First-principles data

When an Ir interstitial in alpha-quartz silica (0 charge state, S = 1/2, symmetry close to C1) is calculated with HSE06, the total spin-up minus spin-down population of the Ir atoms is 0.89 electrons, the total spin-up minus spin-down population of the O atoms is 0.13 electrons and the total spin-up minus spin-down population of the Si atoms is -0.01 electrons.
We ran PBEsol on HSE06 geometries on Ir substituting for Zr in baddeleyite (zirconia) (+2 charge state, S = 3/2, symmetry close to C1) and found that its total spin-up minus spin-down population of the Ir atoms is 1.43 electrons, its total spin-up minus spin-down population of the O atoms is 1.51 electrons and its total spin-up minus spin-down population of the Zr atoms is 0.06 electrons.